r²SCAN gives CrW3B4 (space group Imm2) a D(E) averaged from about 0.2 eV below to about 0.2 eV above E_F of 0.394 states/eV per atom.
HISS predicts that the CuNaBrI(11-20) surface (space group P3m1) (4.3 Å film) has an ionisation energy of 6.40 eV.
PBEsol gives SrCaBi2O6 (space group R3) an enthalpy of formation of -1.92 eV per atom.
r²SCAN gives Sn3HfTe4 (space group I4mm) a D(E) averaged from about 0.4 eV below to about 0.4 eV above E_F of 0.713 states/eV per atom.